DFT results

GW (G0W0 from r2SCAN) predicts that Ge₃F₈ (No. 14) has a calculated least direct gap of 7.83 eV, a quasiparticle weight at valence top of 0.82, a quasiparticle weight at conduction bottom of 0.84, a calculated band gap with spin-orbit coupling of 7.81 eV and a calculated least direct gap with spin-orbit coupling of 7.83 eV.
r2SCAN gives FeLaSi₂ (No. 63) a shear modulus of 68.6 GPa, a Young's modulus of 166 GPa, a Poisson ratio of 0.21, a density of 5.60 g/cm³, a hydrostatic bulk modulus of 96.1 GPa and a universal anisotropy index of 0.19.
HSE06 predicts that TlBSe₂S (No. 9) has a calculated band gap of 1.7 eV.
r2SCAN gives Au₄AgSr₂Si₃ (No. 115) a permittivity at 633 nm (ε1) of -3.6 and a permittivity at 633 nm (ε2) of 17.
r2SCAN+U predicts that Sr2Co2O5 (Ima2) has a unscreened plasma energy of free electrons of 1.47 eV, a least unscreened plasma energy over polarisations of 0.26 eV, a lowest plasmon of 0.69 eV, a width of clear window above plasmon of 0.04 eV, a sunlight absorbed by an opaque piece of 81 % and a daylight through a 10 nm film of 72 %.
r2SCAN predicts that RhMo₃Nb₄ (No. 47) has an elastic constant (C44) of 135 GPa, an elastic constant (C55) of 58.9 GPa and an elastic constant (C66) of 68.5 GPa.
r2SCAN+rVV10 predicts that Sb8Se9S3 (P-1) has a distance to the next valence band of 0.00 eV.
r2SCAN gives AuCu₅Sc₆ (No. 65) a resistivity times mean free path along worst axis of 13.5 ×10⁻¹⁶ Ω m².